Computed values

Q: What does HISS give for a singly coordinated O bonded to one Al near the a-Al₂O₃/monolayer WSe₂ interface (1.1 Å into the amorphous Al2O3 from interface 2, total charge 0, reaction: O-H → bare O + H on a nearby anion) (remark: one path at one site in one model; not checked against measurements)?
A: The energy of the initial state relative to the neutral passivated site alone is 0.15 eV, the energy of the transition state relative to the neutral passivated site alone is 1.21 eV and the energy of the final state relative to the neutral passivated site alone is 0.98 eV.

Q: What does HISS give for an O-Al2 dangling bond near the amorphous-Al₂O₃/monolayer-MoS₂ heterointerface (2.1 Å into the amorphous Al2O3 from interface 2, total charge 0, reaction: O-H → bare O + H on a nearby anion) (remark: one path at one site in one model; not checked against measurements)?
A: The energy of the initial state relative to the neutral passivated site alone is 0.03 eV, the energy of the transition state relative to the neutral passivated site alone is 1.55 eV and the energy of the final state relative to the neutral passivated site alone is 1.06 eV.